ordered In₀.₂Al₀.₈Sb [#82], using the GaAl₄Sb₅ cell parameters | evGW0@r2SCAN | calculated lowest direct band-gap energy E_dir 2.291 eV
Br2 Hf1 I4 In2 [#12] | DFT (PBEsol) (remark: doubtful) | electron effective mass m* 0.91 mₑ
ordered Ba₀.₂₅Sr₀.₂₅Ca₀.₅O [#123] | DFT (PBEsol) | formation energy per atom -2.73 eV atom⁻¹
Ge4 P4 Ru1 [#1], biaxially strained by -1.5% in the (001) plane | PET-MAD-S 1.6 (machine-learned potential) | lowest Γ-point phonon frequency excluding acoustic modes (imaginary reported as negative) 130.5 cm⁻¹
LaZrSi3 [P63/mmc], on the lattice of LaTaSi3 | DFT (PBEsol) | D(E) averaged from about 0.2 eV below to about 0.2 eV above E_F 0.258 states/eV per atom
Bi1 Li2 Sb1 Se4 [#10] | r2SCAN+D3(BJ) | electron effective mass m* 0.21 mₑ
As1 Bi1 Ca2 Mg1 [#36] | PET-OMat-S (machine-learned potential) | bulk modulus B_0 37 GPa
Ag2 Au1 Zn3 [#166] | LAK | calculated band-gap energy 0.00 eV
Ag1 Cu1 Fr1 Rb1 Te2 [#12] | PET-MAD-S 1.6 (machine-learned potential) | VRH shear modulus G 14.14 GPa | modulus of elasticity (Hill average) 35.95 GPa | highest Γ-point phonon frequency of the simulation cell 162.3 cm⁻¹ | alloy formation enthalpy from the P-3m1 parent compounds FrRbAg₂Te₂ and FrRbCu₂Te₂ 6.881 meV atom⁻¹ | Hill-averaged Poisson ratio 0.271 | longitudinal wave velocity of the polycrystalline aggregate 2.781 km s⁻¹
ordered Cs₀.₅Rb₀.₅HI₂ [#97] | PBEsol+D3 | atomic volume 38.0 Å³/atom
ordered Ca₂AsCl₀.₅Br₀.₅ [#10] | SevenNet-l3i5 (machine-learned potential) | formation energy per atom -1.64 eV atom⁻¹
ordered BeCdS₀.₅Te₁.₅ [#25] | GLLB-SC | reciprocal of the direction-averaged inverse hole effective mass 0.325 mₑ